Computed values

crystal & symmetry & method & result \\
\hline
monoclinic CsCoHfS$_3$ & P2$_1$/m & r2SCAN & Cs 5p PDOS per atom integrated over occupied states 6.0; mean energy of the filled cesium 5p states measured from the valence band edge -9.40 eV; Co 3d PDOS per atom integrated over occupied states 7.7; mean energy of the filled cobalt 3d states measured from the valence band edge -2.19 eV; Hf 5d PDOS per atom integrated over occupied states 2.7; S 3p PDOS per atom integrated over occupied states 4.8 \\
tetragonal Ca$_2$Rh$_4$PdAs$_3$ & P$\bar{4}$m2 & r2SCAN & As 4p PDOS per atom integrated over occupied states 3.7; E$_F$-referenced center of mass of the occupied As 4p partial DOS -4.51 eV \\
hexagonal Na$_3$Sb & P6$_3$/mmc & r2SCAN+rVV10 & Sb 5s PDOS per atom integrated over occupied states 1.7; mean energy of the filled antimony 5s states measured from the valence band edge -7.87 eV; Sb 5p PDOS per atom integrated over occupied states 4.8; mean energy of the filled antimony 5p states measured from the valence band edge -0.93 eV \\
rhombohedral MnIn$_2$TiO$_6$ & R3 & r2SCAN+U & Mn 3d PDOS per atom integrated over occupied states 5.2; mean energy of the filled manganese 3d states measured from the valence band edge -2.46 eV; In 5s PDOS per atom integrated over occupied states 0.5; mean energy of the filled indium 5s states measured from the valence band edge -6.23 eV; In 5p PDOS per atom integrated over occupied states 0.7; mean energy of the filled indium 5p states measured from the valence band edge -4.62 eV \\
triclinic C$_{12}$H$_{20}$N$_2$O$_5$ & P$\bar{1}$ & r2SCAN+rVV10 & C 2p PDOS per atom integrated over occupied states 2.7; mean energy of the filled carbon 2p states measured from the valence band edge -5.48 eV; H 1s PDOS per atom integrated over occupied states 0.6; mean energy of the filled hydrogen 1s states measured from the valence band edge -5.90 eV; O 2p PDOS per atom integrated over occupied states 4.8; mean energy of the filled oxygen 2p states measured from the valence band edge -3.92 eV \\
orthorhombic Ca$_3$Ag$_8$Zn$_3$ & Immm & r2SCAN & Ag 4d PDOS per atom integrated over occupied states 9.9; E$_F$-referenced center of mass of the occupied Ag 4d partial DOS -5.04 eV; Zn 3d PDOS per atom integrated over occupied states 10; E$_F$-referenced center of mass of the occupied Zn 3d partial DOS -7.59 eV \\
Y4GaC2S & P-6m2 & r2SCAN & Y 4d PDOS per atom integrated over occupied states 1.8; Ga 4s PDOS per atom integrated over occupied states 1.4; E$_F$-referenced center of mass of the occupied Ga 4s partial DOS -5.37 eV; Ga 4p PDOS per atom integrated over occupied states 2.1; E$_F$-referenced center of mass of the occupied Ga 4p partial DOS -0.99 eV; C 2p PDOS per atom integrated over occupied states 3.4 \\
trigonal NaTaTeO$_6$ & P$\bar{3}$1c & r2SCAN & Ta 5d PDOS per atom integrated over occupied states 2.3; mean energy of the filled tantalum 5d states measured from the valence band edge -3.21 eV; Te 5s PDOS per atom integrated over occupied states 0.7; mean energy of the filled tellurium 5s states measured from the valence band edge -8.71 eV; Te 5p PDOS per atom integrated over occupied states 1.2; mean energy of the filled tellurium 5p states measured from the valence band edge -4.95 eV \\
cubic Tb$_3$Au$_3$Sb$_4$ & I$\bar{4}$3d & r2SCAN & Sb 5p PDOS per atom integrated over occupied states 3.7; mean energy of the filled antimony 5p states measured from the valence band edge -2.66 eV \\
Rh2Cu5 & C2/c & r2SCAN & Rh 4d PDOS per atom integrated over occupied states 8.5; E$_F$-referenced center of mass of the occupied Rh 4d partial DOS -2.39 eV; Cu 3d PDOS per atom integrated over occupied states 9.7; E$_F$-referenced center of mass of the occupied Cu 3d partial DOS -2.74 eV \\
triclinic C$_{16}$H$_{10}$CuF$_6$N$_2$O$_2$ & P$\bar{1}$ & r2SCAN+rVV10 & C 2p PDOS per atom integrated over occupied states 2.6; mean energy of the filled carbon 2p states measured from the valence band edge -5.84 eV; O 2p PDOS per atom integrated over occupied states 4.7; mean energy of the filled oxygen 2p states measured from the valence band edge -4.53 eV; F 2p PDOS per atom integrated over occupied states 5.1; mean energy of the filled fluorine 2p states measured from the valence band edge -6.78 eV \\
cubic NaCe$_3$Se$_4$ & Pm$\bar{3}$m & r2SCAN+rVV10 & Ce 5d PDOS per atom integrated over occupied states 2.0; Ce 4f PDOS per atom integrated over occupied states 1.2; E$_F$-referenced center of mass of the occupied Ce 4f partial DOS -0.69 eV; Se 4p PDOS per atom integrated over occupied states 4.6; E$_F$-referenced center of mass of the occupied Se 4p partial DOS -3.94 eV \\
orthorhombic La$_2$Ir$_2$Cu & Immm & r2SCAN & La 5d PDOS per atom integrated over occupied states 2.2; E$_F$-referenced center of mass of the occupied La 5d partial DOS -2.80 eV; La 4f PDOS per atom integrated over occupied states 0.2; E$_F$-referenced center of mass of the occupied La 4f partial DOS -2.13 eV; Ir 5d PDOS per atom integrated over occupied states 8.1; E$_F$-referenced center of mass of the occupied Ir 5d partial DOS -2.54 eV \\
rhombohedral Cs$_4$ThNp$_3$Se$_8$ & R$\bar{3}$m & r2SCAN+rVV10 & Cs 5p PDOS per atom integrated over occupied states 6.0; E$_F$-referenced center of mass of the occupied Cs 5p partial DOS -10.49 eV; Th 6d PDOS per atom integrated over occupied states 2.4; Th 5f PDOS per atom integrated over occupied states 0.6; E$_F$-referenced center of mass of the occupied Th 5f partial DOS -3.28 eV; Np 6d PDOS per atom integrated over occupied states 1.9 \\
orthorhombic Ca$_7$GeN$_6$ & Pbcn & r2SCAN & Ge 4s PDOS per atom integrated over occupied states 1.0; mean energy of the filled germanium 4s states measured from the valence band edge -10.20 eV; Ge 4p PDOS per atom integrated over occupied states 1.2; mean energy of the filled germanium 4p states measured from the valence band edge -3.28 eV; N 2p PDOS per atom integrated over occupied states 4.7; mean energy of the filled nitrogen 2p states measured from the valence band edge -1.21 eV \\
orthorhombic BaSrCuGe$_3$ & Fmmm & r2SCAN & Ba 5p PDOS per atom integrated over occupied states 6.0; E$_F$-referenced center of mass of the occupied Ba 5p partial DOS -13.68 eV; Cu 3d PDOS per atom integrated over occupied states 9.8; E$_F$-referenced center of mass of the occupied Cu 3d partial DOS -3.21 eV; Ge 4s PDOS per atom integrated over occupied states 1.5; E$_F$-referenced center of mass of the occupied Ge 4s partial DOS -8.67 eV \\
tetragonal RbPa$_2$Br$_{11}$ & I4/mcm & r2SCAN+rVV10 & Rb 4p PDOS per atom integrated over occupied states 6.0; mean energy of the filled rubidium 4p states measured from the valence band edge -9.39 eV; Pa 6d PDOS per atom integrated over occupied states 2.6; Pa 5f PDOS per atom integrated over occupied states 1.6; mean energy of the filled protactinium 5f states measured from the valence band edge -0.96 eV; Br 4p PDOS per atom integrated over occupied states 5.2 \\
ZrVAt6 & P-31m & r2SCAN+rVV10 & Zr 4d PDOS per atom integrated over occupied states 2.8; mean energy of the filled zirconium 4d states measured from the valence band edge -2.70 eV; V 3d PDOS per atom integrated over occupied states 3.8; mean energy of the filled vanadium 3d states measured from the valence band edge -0.83 eV; At 6p PDOS per atom integrated over occupied states 5.2; mean energy of the filled astatine 6p states measured from the valence band edge -2.23 eV \\
orthorhombic CuAlTeSe & I2$_1$2$_1$2$_1$ & r2SCAN & Cu 3d PDOS per atom integrated over occupied states 9.8; mean energy of the filled copper 3d states measured from the valence band edge -1.77 eV; Al 3p PDOS per atom integrated over occupied states 1.7; Te 5s PDOS per atom integrated over occupied states 1.7; mean energy of the filled tellurium 5s states measured from the valence band edge -11.71 eV; Te 5p PDOS per atom integrated over occupied states 4.5 \\
cubic Laves phase NbCo$_2$ & - & r2SCAN & Nb 4d PDOS per atom integrated over occupied states 4.4; E$_F$-referenced center of mass of the occupied Nb 4d partial DOS -2.31 eV; Co 3d PDOS per atom integrated over occupied states 7.7; E$_F$-referenced center of mass of the occupied Co 3d partial DOS -2.66 eV \\
tetragonal HgGaAlS$_4$ & I$\bar{4}$ & r2SCAN & Hg 5d PDOS per atom integrated over occupied states 9.9; mean energy of the filled mercury 5d states measured from the valence band edge -5.84 eV; Ga 4s PDOS per atom integrated over occupied states 0.9; mean energy of the filled gallium 4s states measured from the valence band edge -7.31 eV; Ga 4p PDOS per atom integrated over occupied states 1.7; Al 3p PDOS per atom integrated over occupied states 1.6 \\
triclinic CsKNbSeS$_2$ & P$\bar{1}$ & r2SCAN+rVV10 & Cs 5p PDOS per atom integrated over occupied states 6.0; mean energy of the filled cesium 5p states measured from the valence band edge -8.78 eV; K 3p PDOS per atom integrated over occupied states 6.0; mean energy of the filled potassium 3p states measured from the valence band edge -14.22 eV; Nb 4d PDOS per atom integrated over occupied states 4.0; Se 4p PDOS per atom integrated over occupied states 4.9 \\
orthorhombic Sc$_5$HfAl$_6$ & Immm & r2SCAN & Sc 3d PDOS per atom integrated over occupied states 2.0; E$_F$-referenced center of mass of the occupied Sc 3d partial DOS -2.00 eV; Hf 5d PDOS per atom integrated over occupied states 3.3; E$_F$-referenced center of mass of the occupied Hf 5d partial DOS -2.31 eV; Al 3p PDOS per atom integrated over occupied states 2.3; E$_F$-referenced center of mass of the occupied Al 3p partial DOS -2.94 eV \\
triclinic Pd$_2$AsO$_4$ & P$\bar{1}$ & r2SCAN & O 2p PDOS per atom integrated over occupied states 4.9; E$_F$-referenced center of mass of the occupied O 2p partial DOS -4.41 eV \\
tetragonal HoTiGe & P4/nmm & r2SCAN & Ho 5d PDOS per atom integrated over occupied states 2.1; E$_F$-referenced center of mass of the occupied Ho 5d partial DOS -1.92 eV; Ti 3d PDOS per atom integrated over occupied states 2.9; E$_F$-referenced center of mass of the occupied Ti 3d partial DOS -1.35 eV; Ge 4s PDOS per atom integrated over occupied states 1.3; E$_F$-referenced center of mass of the occupied Ge 4s partial DOS -8.65 eV \\
tetragonal SrGdCoO$_4$ & I4mm & r2SCAN+U & Gd 5d PDOS per atom integrated over occupied states 1.2; mean energy of the filled gadolinium 5d states measured from the valence band edge -2.48 eV; Gd 4f PDOS per atom integrated over occupied states 7.1; mean energy of the filled gadolinium 4f states measured from the valence band edge -2.90 eV; Co 3d PDOS per atom integrated over occupied states 7.1; mean energy of the filled cobalt 3d states measured from the valence band edge -2.37 eV \\
KLi4Pd3F12 & Im-3 & r2SCAN & K 3p PDOS per atom integrated over occupied states 6.0; E$_F$-referenced center of mass of the occupied K 3p partial DOS -11.33 eV; Pd 4d PDOS per atom integrated over occupied states 8.3; E$_F$-referenced center of mass of the occupied Pd 4d partial DOS -1.90 eV; F 2p PDOS per atom integrated over occupied states 5.7; E$_F$-referenced center of mass of the occupied F 2p partial DOS -4.20 eV \\
monoclinic MgCu$_6$Al$_2$ & C2/c & r2SCAN & Cu 3d PDOS per atom integrated over occupied states 9.8; E$_F$-referenced center of mass of the occupied Cu 3d partial DOS -3.63 eV; Al 3p PDOS per atom integrated over occupied states 2.8; E$_F$-referenced center of mass of the occupied Al 3p partial DOS -4.19 eV \\
orthorhombic Zr$_2$RhAs & Amm2 & r2SCAN & Zr 4d PDOS per atom integrated over occupied states 3.0; E$_F$-referenced center of mass of the occupied Zr 4d partial DOS -2.61 eV; Rh 4d PDOS per atom integrated over occupied states 8.3; E$_F$-referenced center of mass of the occupied Rh 4d partial DOS -3.07 eV; As 4s PDOS per atom integrated over occupied states 1.5; E$_F$-referenced center of mass of the occupied As 4s partial DOS -12.22 eV \\
Li3BaP2 & C2/m & r2SCAN & Ba 5p PDOS per atom integrated over occupied states 6.0; mean energy of the filled barium 5p states measured from the valence band edge -13.35 eV; P 3p PDOS per atom integrated over occupied states 4.7; mean energy of the filled phosphorus 3p states measured from the valence band edge -1.97 eV \\
Ca3Ag2Ge2 & Pbcm & r2SCAN & Ag 4d PDOS per atom integrated over occupied states 9.8; E$_F$-referenced center of mass of the occupied Ag 4d partial DOS -5.29 eV; Ge 4s PDOS per atom integrated over occupied states 1.7; E$_F$-referenced center of mass of the occupied Ge 4s partial DOS -8.37 eV; Ge 4p PDOS per atom integrated over occupied states 4.1; E$_F$-referenced center of mass of the occupied Ge 4p partial DOS -1.98 eV \\
Mg4Rh5Ir & P4/mmm & r2SCAN & Rh 4d PDOS per atom integrated over occupied states 8.7; E$_F$-referenced center of mass of the occupied Rh 4d partial DOS -2.13 eV; Ir 5d PDOS per atom integrated over occupied states 7.8; E$_F$-referenced center of mass of the occupied Ir 5d partial DOS -3.36 eV \\